Computed values

W3MoSe2S6 (space group P3m1)
functional: r2SCAN+rVV10
average on-site force constant of W: 424 N/m
average on-site force constant of Mo: 405 N/m
average on-site force constant of Se: 221 N/m
average on-site force constant of S: 216 N/m

Cu4HfSe4 (space group I-42m)
functional: r2SCAN
average on-site force constant of Cu: 57 N/m
average on-site force constant of Hf: 281 N/m
average on-site force constant of Se: 138 N/m

Ca3AlSb3 (space group Pnma)
functional: r2SCAN+rVV10
average on-site force constant of Ca: 63 N/m
average on-site force constant of Al: 104 N/m
average on-site force constant of Sb: 93 N/m

CoSn(BO3)2 (space group R-3)
functional: r2SCAN+U
average on-site force constant of Co: 162 N/m
average on-site force constant of Sn: 421 N/m
average on-site force constant of B: 621 N/m
average on-site force constant of O: 349 N/m